First-principles data

Within MACE-MPA-0 (machine-learned potential), LaPtZn2 (R3m, No. 160) is found to have a lowest optical phonon at the zone centre (negative if imaginary) of 56.05 cm⁻¹.
HfAg2In (P2/m, No. 10) was studied in PET-OMat-S (machine-learned potential), where its lowest optical phonon at the zone centre (negative if imaginary) equals 30.56 cm⁻¹.
Zn2HgPI3 (Pm, No. 6) (on the lattice of Zn2HgAsI3) was studied in GGA-PBEsol, where its lowest optical phonon at the zone centre (negative if imaginary) equals 26.91 cm⁻¹.
Ba2AsPS6 (R3, No. 146) (on the lattice of Ca2AsPS6) was studied in rVV10, where its lowest optical phonon at the zone centre (negative if imaginary) equals -79.68 cm⁻¹.